DFT results

1. Zr6N5 (I4/mmm): r²SCAN ΔHf -1.76 eV per atom
2. Cs2RbKHf2Mo2N8 (P2_1), (10-1) surface: r²SCAN specific surface energy 1.23 J/m²
3. GeSi2O6 (C2), gap: G0W0, wavelength: 589, thickness: 500: r²SCAN calculated Kane energy parameter of the lowest vertical band-to-band transition 0.05 eV
4. SnSb4As3 (P-3m1): r2SCAN, from the Fermi surface average unscreened plasma frequency 1.79 eV
5. V2C (P4_2/mnm): r²SCAN net magnetic moment μ 0.00 μB per atom
6. RuB (P-6m2), spin-orbit: if heavy: anisotropic Eliashberg theory in r2SCAN anisotropic Eliashberg Tc (r2SCAN, with any spin-orbit correction) 0.0 K
7. TiVMoB6 (P6mm): anisotropic Eliashberg theory in r2SCAN r2SCAN superconducting critical temperature from the anisotropic Eliashberg equations 3.9 K
8. Y11Fe12C18 (Pmm2), (001) surface: r²SCAN specific surface energy 1.10 J/m²
9. Hg2MoO4 (P2/c): r2SCAN+rVV10 shear modulus of elasticity 23 GPa, Young's modulus 63 GPa
10. Ga2Al3SI9 (P-1): r²SCAN bulk modulus B 7 GPa
11. Ti4Be5Si3 (P2/m): PBEsol square-wire resistivity ρ (w = 8 nm, T = 300 K) 31.0 uOhm cm
12. CaO2 (C2/c): r²SCAN bulk modulus B 103 GPa